Computed values

crystal & method & remark & result \\
\hline
one Mo adatom on unsupported graphene with a divacancy whose 4 edge carbons are replaced in alternation by N and O & r²SCAN+rVV10 & this method missed its lab check & saddle-point energy for permeation relative to the free atom -2.59 eV; energy relative to bulk Mo at the transition state for passing through 3.41 eV; transition-state energy for passing through the sheet, relative to an adatom on the pristine sheet -2.29 eV \\
one Au atom on unsupported 1H-MoS2 monolayer at 2% biaxial tensile strain with a closest pair of S vacancies split between the two faces & HSE06+rVV10 on r²SCAN+rVV10 geometries & the same calculation in r2SCAN+rVV10 missed its lab check; the top is a crossing of two electronic states & saddle-point energy for permeation relative to the free atom -1.69 eV; transition-state energy for passing through the sheet, relative to an adatom on the pristine sheet -0.87 eV \\
single Ta atom on freestanding pristine monolayer 1H-WS2 & HSE06+rVV10 on r²SCAN+rVV10 geometries & the same calculation in r2SCAN+rVV10 missed its lab check & saddle-point energy for permeation relative to the free atom -0.60 eV \\
single Se atom on a freestanding h-BN monolayer with one B vacancy & r²SCAN+rVV10 & r2SCAN+rVV10 missed the one such barrier measured & saddle-point energy for passage through the sheet relative to the isolated atom -2.21 eV; energy relative to an adatom on the pristine sheet (at the transition state for passing through) -1.76 eV \\